Calculated properties

r2SCAN run on tetragonal CaCuN (space group P4₂/mmc), (001)-oriented surface (remark: may be polar) finished: γ_surf = 1.88 J/m2
r2SCAN run on orthorhombic ZrGaGe₂ (space group Cmcm), (001)-oriented surface finished: γ_surf = 1.04 J/m2